Calculated properties

1. clean a-Al2O3, reaction AlCl3(py)* + pyridine(g) → AlCl3(py)2* (py = pyridine) at a top Al atom (originally bonded to 3 O), 1.11 nm² surface cell: rev-vdW-DF2//r2SCAN+rVV10 (remark: not checked against measurements; a state may be metastable; crowded by its periodic images; one patch of a glass that a learned potential made) reaction energy of the ligand uptake step -0.62 eV
2. clean In2O3(111), bixbyite (D5_3) structure, reaction InCl3* + DME(g) → InCl3(DME)* (DME = 1,2-dimethoxyethane) at a top In atom (originally bonded to 5 O), 1.78 nm² surface cell: r2SCAN+rVV10 (remark: not checked against measurements; a state may be metastable; the last uptake includes an O atom's return to its site) reaction energy of the ligand uptake step -1.11 eV
3. ZrF4 (β polymorph), (100) surface, reaction Zr(acac)* + F* + Sn(acac)2(g) → Zr(acac)2* + SnF(acac)(g) at a top Zr atom (originally bonded to 6 F), 1.54 nm² surface cell: ωB97M-V//r2SCAN+rVV10 (remark: not checked against measurements; crowded by its periodic images) reaction energy of the ligand uptake step -0.66 eV
4. HfF4(100) with one added HfF4 unit, reaction HfBr2* + F* + HBr(g) → HfBr3* + HF(g) at the added Hf atom (originally bonded to 6 F), 1.52 nm² surface cell: ωB97M-V//r2SCAN+rVV10 (remark: not checked against measurements) reaction energy of the ligand uptake step 0.28 eV
5. chlorinated monoclinic HfO2(-111), with 9.2 Cl per nm², reaction Hf(PEt3)* + PEt3(g) → Hf(PEt3)2* at a top Hf atom (originally bonded to 4 O and 3 Cl), 1.31 nm² cell: r2SCAN+rVV10 (remark: not checked against measurements; a state may be metastable; crowded by its periodic images; includes the strain of a crowded layer; may include a rearrangement of the surface) reaction energy of the ligand uptake step -1.27 eV
6. fluorinated β-Ga2O3(010) with 11.6×10¹⁴ F/cm², reaction Ga(SCH3)2* + F* + CH3SH(g) → Ga(SCH3)3* + HF(g) at a top Ga atom (originally bonded to 3 F and 2 O), 1.37 nm² surface cell: ωB97M-V//r2SCAN+rVV10 (remark: not checked against measurements; a state may be metastable; the surface is metastable, as it has a lower form) reaction energy of the ligand uptake step 0.17 eV
7. clean rutile TiO2(110) surface, reaction Ti(HCOO)2* + HCOOH(g) → Ti(HCOO)3* + H* (on O) at a top Ti atom (originally bonded to 5 O), 1.15 nm² surface cell: RPBE//r2SCAN+rVV10 (remark: not checked against measurements; a state may be metastable; sensitive to the slab's thickness) reaction energy of the ligand uptake step -0.01 eV
8. GaN(0001), with three Cl for every four top Ga atoms, reaction Ga* + Cl* + Hacac(g) → Ga(acac)* + HCl(g) at a top Ga atom (originally bonded to 3 N and 2 Cl), 1.05 nm² surface cell: rev-vdW-DF2//r2SCAN+rVV10 (remark: not checked against measurements; the polar slab has an unscreened field) reaction energy of the ligand uptake step 0.15 eV